Computed values

At the ωB97X-D3(BJ) level, the gas-phase reaction Zn(C$_{2}$H$_{5}$)$_{2}$ + H$_{2}$O$_{2}$ → Zn(C$_{2}$H$_{5}$)(OOH) + C$_{2}$H$_{6}$ shows an entropy change from separated reactants to the transition state on the singlet potential energy surface at 298 K and 1 bar of -163.4 J/(mol K) and a zero-point energy of the singlet transition state relative to the separated reactants of -5.6 kJ mol⁻¹.

According to ωB97X-D3(BJ), the exchange reaction ReF$_{6}$(g) + SiH(CH$_{3}$)$_{3}$(g) → ReHF$_{5}$(g) + SiF(CH$_{3}$)$_{3}$(g) has a ΔS‡ (298 K, 1 bar, doublet path, vs. separated reactants) of -167.9 J/(mol K) and a zero-point energy correction to the activation enthalpy from separated reactants (doublet pathway) of 8.3 kJ mol⁻¹.

According to ωB97X-D3(BJ), the gas-phase protolysis W((CH3)3CN)2(N(CH3)2)2 + N2H4 → W((CH3)3CN)2(N(CH3)2)(NH2NH) + HN(CH3)2 has an entropy change from separated reactants to the transition state on the singlet potential energy surface at 298 K and 1 bar of -198.9 J/(mol K) and a zero-point energy of the singlet transition state relative to the separated reactants of -2.1 kJ mol⁻¹.

At the ωB97X-D3(BJ) level, the abstraction reaction IrH(CO)$_{4}$ + NH$_{2}$ → Ir(CO)$_{4}$ + NH$_{3}$ in the gas phase shows a ΔS‡ (298 K, 1 bar, doublet path, vs. separated reactants) of -125.8 J/(mol K) and a zero-point energy correction to the activation enthalpy from separated reactants (doublet pathway) of 4.2 kJ mol⁻¹.

According to ωB97X-D3(BJ), the gas-phase reaction Si(OCH$_{3}$)$_{4}$ + HBr → SiBr(OCH$_{3}$)$_{3}$ + CH$_{3}$OH has an entropy change from separated reactants to the transition state on the singlet potential energy surface at 298 K and 1 bar of -166.6 J/(mol K) and a zero-point energy of the singlet transition state relative to the separated reactants of 18.8 kJ mol⁻¹.

At the ωB97X-D3(BJ) level, the gas-phase reaction MoCl$_{3}$I + HI → MoCl$_{2}$I$_{2}$ + HCl shows an activation entropy ΔS‡ at 298 K and 1 bar (triplet pathway, relative to isolated reactants) of -152.8 J/(mol K) and a ΔZPE‡ relative to separated reactants (triplet path) of 3.7 kJ mol⁻¹.

At the ωB97X-D3(BJ) level, gas-phase ligand exchange between Ni(TMEDA)Cl$_{2}$ and SiH(CH$_{3}$)$_{3}$ to give NiH(TMEDA)Cl and SiCl(CH$_{3}$)$_{3}$ (tmeda: tetramethylethylenediamine) shows an activation entropy ΔS‡ at 298 K and 1 bar (triplet pathway, relative to isolated reactants) of -191.9 J/(mol K) and a ΔZPE‡ relative to separated reactants (triplet path) of 3.8 kJ mol⁻¹.

According to ωB97X-D3(BJ), the metathesis reaction WO₂Cl₂ + GeH₄ → WH(O)₂Cl + GeH₃Cl in the gas phase has an entropy change from separated reactants to the transition state on the singlet potential energy surface at 298 K and 1 bar of -141.1 J/(mol K) and a zero-point energy of the singlet transition state relative to the separated reactants of 6.3 kJ mol⁻¹.